- copper nickel oxide CuNiO₂ (#12): r²SCAN+U shear modulus μ 70 GPa, modulus of elasticity 185 GPa